DFT results

r²SCAN+D3(BJ) run on ordered Mg0.25Cd0.25Zn0.5O (Amm2, #38), uniaxial [010] strain of +1.5% finished: hole mass (harmonic mean over directions) = 0.674 m_e, energy relative to the unstrained cell = 0.902 meV/atom, uniaxial stress, positive in tension = 1.537 GPa